Calculated properties

LaLuRh₅B₄ (space group Fmm2, #42) by LDA (remark: doubtful: it includes the strain energy of another functional's geometry) -> energy of mixing from La2Rh5B4 and Lu2Rh5B4 in the Fmmm structure 16.47 meV/atom